Calculated properties

formula  space group  system  lab value  theory  remark  highest-frequency Γ mode without LO–TO splitting [cm⁻¹]
Ta3Rh5  Cmmm  -0.8% biaxial strain in the (001) plane  -  DFT-HSE06  without LO-TO splitting  226
Sb₂Ga₂PAs₃  Pmm2, No. 25  -  -  PET-OMAD-S (machine-learned potential)  without LO-TO splitting  308
CdZn3SeTe3  R3m  at 2 GPa  -  DFT-PBEsol  without LO-TO splitting  229
Mg₂HgZn₂Te₅  R3m, No. 160  -  -  DFT-HSE06  without LO-TO splitting  283
Nb₅Ti  C2/m, No. 12  -  -  DFT-HSE06  without LO-TO splitting  208
CaInP  P3m1  -  -  PET-OMAD-S (machine-learned potential)  without LO-TO splitting  253
Rb₄ZnSb₂  R3̄m, No. 166  -  -  PET-MAD-S 1.6 (machine-learned potential)  without LO-TO splitting  289
Ga₅PAs₂Sb₂  Imm2, No. 44  at the lattice parameters of In₅PAs₂Sb₂  -  DFT-r2SCAN  without LO-TO splitting  255
Pt3Pd2  P-3m1  -  -  DFT-PBEsol  without LO-TO splitting  212
Cu4Al3GaGe4  I4mm  -  -  DFT-HSE06  without LO-TO splitting  316
NaCuC₂  P4/mmm, No. 123  -1% [100] uniaxial strain  -  DFT-PBEsol  without LO-TO splitting  1967
RuNiCuAl₃  Amm2, No. 38  -  -  MACE-MPA-0 (machine-learned potential)  without LO-TO splitting  351
MgPt  P4/mmm, No. 123  -  -  DFT-PBEsol  without LO-TO splitting  276
In₄GaAs₄Sb  R3m, No. 160  at the lattice parameters of In₄GaP₄Sb  -  DFT-PBEsol  without LO-TO splitting  267
Si  Ia-3  +1.5% biaxial strain in the (110) plane, other dimensions held  unstrained Si (diamond, Fd-3m): highest zone-centre phonon = 520.2 cm⁻¹ (single crystal, 298 K, Raman scattering)  DFT-r2SCAN  doubtful: differences from other cells or methods may come from unequal k-meshes, smearings or other settings; without LO-TO splitting  442
YScO₄  Cm, No. 8  +1% equibiaxial strain in (010)  -  DFT-PBEsol  without LO-TO splitting  904
Ti2Mo2Ru  I4/mmm  -  -  DFT-HSE06  without LO-TO splitting  355
CdZn₂STe₂  C222, No. 21  -  -  DFT-PBEsol  without LO-TO splitting  247
In₂Ga₂P₃Sb  Amm2, No. 38  -  -  PET-MAD-S 1.6 (machine-learned potential)  without LO-TO splitting  333
InGaAl₂N₄  R3̄m, No. 166  at 20 gigapascals  -  DFT-r2SCAN  without LO-TO splitting  815
Be₂Mg₃Se₅  R3m, No. 160  -  -  DFT-HSE06  without LO-TO splitting  554
HfAg₅  P4/mmm, No. 123  +2% equibiaxial strain in (001)  -  DFT-HSE06  without LO-TO splitting  155
HfVGe₄  C2/m, No. 12  -  -  PET-OMat-S (machine-learned potential)  without LO-TO splitting  230
Pt3Cu2  R-3m  at 16 GPa  -  MEAM (force field)  without LO-TO splitting  215
In₄NP₂As  P3m1, No. 156  at the lattice parameters of In₄NP₂Sb  -  DFT-r2SCAN  without LO-TO splitting  482
stannite Cu₂ZnGeS₄  I4̄2m, No. 121  -  -  DFT-PBEsol  without LO-TO splitting  368
L21 ZrRu₂Sn  -  -1% equibiaxial strain in (001)  -  HISS  without LO-TO splitting  244
Ba₄Pt  P2/m, No. 10  -  -  DFT-PBEsol  without LO-TO splitting  108
LuAgO  P4/nmm, No. 129  -  -  HISS  without LO-TO splitting  578
Ag2Cu2TiSe4  I-42m  on the lattice of Ag2Cu2TiS4  -  DFT-HSE06  without LO-TO splitting  365
Tl₂Ga₂S₃Te  P3m1, No. 156  -  -  DFT (LDA)  without LO-TO splitting  276
TiTaGe  P4/nmm, No. 129  -  -  DFT-PBEsol  without LO-TO splitting  389